Simulation summary

formula  system  theory  remark  result
InGaZnO4 (amorphous)  In atom (with a share of the trapped electrons; neighbours O at 2.10, 2.23, 2.25, 2.36 and 2.44 Å; nearest metal In at 2.79 Å; 5.1 Å from the defect) at interstitial H (charge -1; as a hydroxyl; nearest metals Zn at 2.4 Å, Ga at 2.5 Å, Ga at 2.5 Å, In at 2.7 Å and Zn at 3.2 Å)  HSE06 on r2SCAN geometries  such values missed their lab check, which had only other elements; a learned potential made the glass; metals trap two of the electrons, and in HSE06 such forms are almost never as stable as charge +1; includes a lasting rearrangement of the glass  ¹¹⁵In quadrupolar coupling constant C_Q -305 MHz; asymmetry parameter of the nuclear quadrupole interaction 0.78
dried a-SiO2 slab with a free OH coverage of 1.4 nm⁻² and strained Si exposed at the surface  surface Si atom (bonded to 4 O, and to N of the adsorbate; 1.4 Å below the adsorbate-free surface's top heavy atom) beside intact adsorbed SiH3(NiPr2), surface concentration Γ = 0.69 nm⁻²  r2SCAN+rVV10  one small patch, and a learned potential made the glass; the surface is metastable, as it has a lower form; at best metastable, as a reacted form is lower  d_min(Si–O) 1.70 Å; longest Si–O bond length 1.75 Å; silicon–nitrogen bond distance to the adsorbate 1.98 Å